LDA predicts that a lanthanum-for-barium substitution in cubic BaGeO$_6$SrZr (space group F$\bar{4}$3m) (1/4 substitution) (remark: doubtful: it includes the strain energy of another functional's geometry) has an energy of substitution of 0.84 eV.
r2SCAN gives the (110) surface of half-Heusler NbRuSb (space group F-43m) (10.9 Å film) an E$_{vac}$ − E$_{VBM}$ of 4.17 eV.
WC gives an antimony-for-hafnium substitution in monoclinic ordered HfSnS$_{3.5}$Te$_{0.5}$ (space group Cm) (1/4 substitution) (remark: doubtful: it includes the strain energy of another functional's geometry) an energy of substitution of 3.78 eV.
r2SCAN+rVV10 gives an arsenic-for-selenium substitution (site 2 of 3) in monoclinic ordered GeS$_{0.5}$Se$_{0.5}$ (space group Pm) (12.5% As substitution) an a of 4.445 Å, a b-axis lattice constant of 7.361 Å, a c lattice constant of 10.82 Å, an average distance from the impurity site to the 3 nearest atoms of 2.513 Å and a relative variation of the volume per atom of -1.653 %.
PBE+D3(BJ) predicts that a sheet of BiSbSe3 (space group R3m) (1 layer) has a cleavage energy E$_{cl}$ of 0.42 J m⁻².
PBE predicts that cubic Al$_3$Zn (space group Pm$\bar{3}$m) has a density of states N(E) averaged over approximately E$_F$ ± 0.2 eV of 0.373 states/eV per atom and an average Fermi velocity of 14.42 10⁵ m/s.
PET-OMat-S (machine-learned potential) gives a neutral interstitial copper atom in monoclinic LaO$_8$Ta$_2$Y (space group C2) (24-atom supercell, elemental reference states) a defect formation energy of 3.63 eV.
PBE predicts that hexagonal Mg$_2$Zn (space group P$\bar{6}$2m) has a density of states N(E) averaged over approximately E$_F$ ± 0.2 eV of 0.366 states/eV per atom.
LDA (VWN) predicts that a (001)-oriented film of lead selenide (PbSe) (~9 Å thick) has a calculated minimum direct band gap of 0.643 eV.
PBE predicts that an antimony-for-sulfur substitution in a sheet of indium monosulfide (InS) (12.5% Sb substitution) (remark: doubtful: the moment doesn't fit the electron count, so bands are partly filled on this k-mesh) has a net spin magnetization integrated over the cell of 0.750 μB and a maximum local spin moment of 0.102 μB.
MACE-MPA-0+D3(BJ) (machine-learned potential) predicts that orthorhombic ordered Al$_{0.5}$Ga$_{0.5}$Sb$_{0.25}$As$_{0.75}$ (space group Cmm2) has a ΔH$_f$ of -0.28 eV per atom.
revPBE+D3 gives cubic ordered Cs$_{0.5}$Rb$_{0.5}$CdF$_3$ (space group Fm$\bar{3}$m) a ΔH$_f$ of -2.66 eV per atom.